H_i near the a-La2O3/a-SiO2 interface, distance to interface 2 = 1.8 Å, in a-La2O3, CN(O) = 1 at q = +1, CN(La) = 3 at q = -1
functional: HISS
remark: one site in one model; shallow levels aren't counted; includes a wider rearrangement of the stack
stable charge with the Fermi level at the VBM of amorphous La2O3: 1 e
stable charge with the Fermi level at the CBM of amorphous La2O3: -1 e